Crystal; System; Theory; Remark; Result
the reaction MoI4* → MoI3* + I* on Mo(110) precovered with 14.3 Al per nm²; 1.12 nm² cell; harmonic transition-state theory on optB88-vdW//rev-vdW-DF2; "the same calculation in rev-vdW-DF2 missed its lab check on clean surfaces' barriers; may be too fast, as any rise to the separated fragments isn't counted"; "log10(kf/s⁻¹) at 200 °C 10.0; log10(kf/s⁻¹) at 300 °C 10.4; log10(kf/s⁻¹) at 400 °C 10.7; log10 of the probability of reaction per surface impingement from the gas at 300 °C 0.0"
wurtzite beryllium oxide; N at an interstitial site (N_i), q = -1; r2SCAN; -; "distance between N and its 4th closest Be neighbour 2.18 Å; N–Be stretching force constant for the 4th nearest Be atom 0.4 eV/Å²"